Calculated properties

r²SCAN+rVV10 run on single Cr adatom at a type-A step edge (square microfacet) of Ru(0001) (remark: this method missed its lab check on barriers; the program warned about an electronic state; functionals disagree on its spin; the slab's magnetism may be an artefact) finished: E_a for step descent by hopping (initial state at the upper step edge) = 0.459 eV, E_ES (hopping), descent saddle relative to terrace saddle = 0.473 eV
PBEsol run on single Pt adatom at a type-A step edge (square microfacet) of Ti(0001) (remark: the same calculation in r2SCAN+rVV10 missed its lab check on barriers; the program warned about an electronic state) finished: E_a for step descent by hopping (initial state at the upper step edge) = 1.453 eV, E_ES (hopping), descent saddle relative to terrace saddle = 1.257 eV, Ehrlich-Schwoebel (ES) barrier, exchange mechanism, as descent saddle minus terrace saddle = 0.244 eV